Computed values

formula; symmetry; method; magnetic moment [Bohr magnetons per atom]
CeMg₇NiIn; Immm; r2SCAN; 0.10